crystal	case	method	remark	result
interstitial Si near the interface of SiO2 on Si(001) (model 3)	5.4 Å into Si from interface 1, 4 Si bonds at q = +2, 4 Si bonds at q = -1	HSE06	one site in one model; the defect moves or rebonds away from this site; its depth differs with its charge; this method missed its lab check	effective correlation energy U (charge +1) -0.12 eV; effective correlation energy U (charge 0) 0.76 eV
C_i near SiO₂ on polar-face 4H-SiC (model 3)	interface 2, 4H-SiC (0001̄) (C face)/amorphous SiO₂, d = 5.0 Å into the SiO₂, in the +2 charge state bonded to 1 O + 1 Si, in the -2 charge state to 1 O + 2 Si	r2SCAN	one site in one model; includes a wider rearrangement of the stack; not converged with the cell's size; the same calculation in HSE06 missed its lab check	effective correlation energy U (charge +1) -0.27 eV